Computed values

- pristine TiN(100), reaction [C5H4N]* + Ru(EtCp)2 → EtCp* + [C5H4N]Ru(EtCp)* (Ru(EtCp)2 = bis(ethylcyclopentadienyl)ruthenium) at a full inhibitor layer of pyridine (bound by pyridine → C5H4N* + ½ H2; 4.5 per nm²), less one molecule per cell,, surface cell area 1.78 nm², p = 10 Pa: transition-state theory on optB88-vdW//r2SCAN+rVV10 (remark: not checked against measurements; a structure isn't fully relaxed; from a constrained structure, not a true saddle; its electronic state is in doubt; the final products' energy is unknown; with estimated vibrations) log10 of net reaction events per site per second at 150 °C, disregarding competing reactions -61.3, log10 of net reaction events per site per second at 250 °C, disregarding competing reactions -49.8, log10 of net reaction events per site per second at 350 °C, disregarding competing reactions -41.9
- methylated amorphous SiO2 as a model for SiOCH, with 2.8 Si–CH3 nm⁻² and 1.4 OH nm⁻², reaction [C5H8O2]H* + RuO4 → [C5H8O2]ORuO2(OH)* at a full inhibitor layer of pivalic acid (bound by tBuCOOH + OH* → C5H9O2* + H2O; 0.7 per nm²), surface cell area 1.45 nm², p = 10 Pa: transition-state theory on ωB97M-V//r2SCAN+rVV10 (remark: not checked against measurements; its electronic state is in doubt; one patch of a glass that a learned potential made; the slab may have a lower form; with estimated vibrations) log10 of net reaction events per site per second at 150 °C, disregarding competing reactions -6.5, log10 of net reaction events per site per second at 250 °C, disregarding competing reactions -5.2, log10 of net reaction events per site per second at 350 °C, disregarding competing reactions -4.3
- amorphous Al2O3 with 7.2 OH per nm², carrying the product of Ru(dmbd)(CO)3 → Ru(dmbd)(CO)2* + CO, reaction Ru(dmbd)(CO)2* + H2 → RuH(CO)2(dmbd·H)*, 1.11 nm² cell, gas at 10 Pa: transition-state theory on r2SCAN+rVV10 (remark: not checked against measurements; a higher saddle may lie on the way; an unconfirmed saddle; from a constrained structure, not a true saddle; one patch of a glass that a learned potential made; the product can fall back, so it assumes a further step that takes 1 s; the slab has a lower form) log10 of net reaction events per site per second at 150 °C, disregarding competing reactions -10.8, log10 of net reaction events per site per second at 250 °C, disregarding competing reactions -10.7, log10 of net reaction events per site per second at 350 °C, disregarding competing reactions -10.5, log10 of net reaction events per site per second at 450 °C, disregarding competing reactions -10.4
- a-Si3N4 with 4.3 NH2/nm² and 4.3 NH/nm², reaction N-H* + SiMe3Cl → N-SiMe3* + HCl (SiMe3Cl = chlorotrimethylsilane), surface cell area 1.16 nm², p = 10 Pa: transition-state theory on rev-vdW-DF2//r2SCAN+rVV10 (remark: this method missed its lab check on sticking probabilities; its edge-sharing tetrahedra may be unusually reactive; one patch of a glass that a learned potential made; the adsorbed by-product has given its proton to another atom; the slab has a lower form) log10 of net reaction events per site per second at 150 °C, disregarding competing reactions -7.5, log10 of net reaction events per site per second at 250 °C, disregarding competing reactions -6.4, log10 of net reaction events per site per second at 350 °C, disregarding competing reactions -5.6, log10 of net reaction events per site per second at 450 °C, disregarding competing reactions -5.0
- pristine W(110), reaction HfCl4 → HfCl3* + Cl* at a full inhibitor layer of butylamine (bound by BuNH2 → C4H10N* + ½ H2; 6.1 per nm²), surface cell area 1.48 nm², p = 10 Pa: transition-state theory on optB88-vdW//r2SCAN+rVV10 (remark: not checked against measurements; a higher saddle may lie on the way; from a constrained structure, not a true saddle; the product can fall back, so it assumes a further step that takes 1 s; the top may be a constrained point on the way into the layer; with estimated vibrations) log10 of net reaction events per site per second at 150 °C, disregarding competing reactions -37.6, log10 of net reaction events per site per second at 250 °C, disregarding competing reactions -32.5, log10 of net reaction events per site per second at 350 °C, disregarding competing reactions -29.5
- pristine Cu(111), reaction [C4H9S]* + Si2Cl6 → Cl* + [C4H9S]Si(SiCl3)Cl2 at a full inhibitor layer of butanethiol (bound by BuSH → C4H9S* + ½ H2; 6.1 per nm²), less one molecule per cell,, surface cell area 1.48 nm², p = 10 Pa: transition-state theory on rev-vdW-DF2//r2SCAN+rVV10 (remark: not checked against measurements; with estimated vibrations) log10 of net reaction events per site per second at 250 °C, disregarding competing reactions -16.7, log10 of net reaction events per site per second at 400 °C, disregarding competing reactions -13.0, log10 of net reaction events per site per second at 550 °C, disregarding competing reactions -10.6
- pristine Ru(0001), reaction [C4H9S]* + Hf(OtBu)4 → OtBu* + [C4H9S]Hf(OtBu)3 (Hf(OtBu)4 = tetrakis(tert-butoxo)hafnium) at a full inhibitor layer of butanethiol (bound by BuSH → C4H9S* + ½ H2; 5.7 per nm²), surface cell area 1.57 nm², p = 10 Pa: transition-state theory on optB88-vdW//r2SCAN+rVV10 (remark: not checked against measurements; a surface atom is drawn up, over an unknown barrier; an inhibitor lifts off the surface, over an unknown barrier; from a constrained structure, not a true saddle; the final products' energy is unknown; with estimated vibrations) log10 of net reaction events per site per second at 150 °C, disregarding competing reactions -85.8, log10 of net reaction events per site per second at 250 °C, disregarding competing reactions -70.4, log10 of net reaction events per site per second at 350 °C, disregarding competing reactions -60.0
- a-HfO2 (6.7 OH/nm²), reaction Hf(NMe2)4 → HfC8H24N4(H)* (in which the surface's O-H bond parts, with what it took from the surface in brackets; Hf(NMe2)4 = tetrakis(dimethylamido)hafnium) at a full inhibitor layer of hexafluoroacetylacetone (enol) (bound by Hhfac + OH* → C5HO2F6* + H2O; 2.5 per nm²), surface cell area 1.19 nm², p = 10 Pa: transition-state theory on r2SCAN+rVV10 (remark: not checked against measurements; an unconfirmed saddle; one patch of a glass that a learned potential made; other bonds change too; the product can fall back, so it assumes a further step that takes 1 s; with estimated vibrations) log10 of net reaction events per site per second at 150 °C, disregarding competing reactions -19.0, log10 of net reaction events per site per second at 250 °C, disregarding competing reactions -19.4, log10 of net reaction events per site per second at 350 °C, disregarding competing reactions -19.6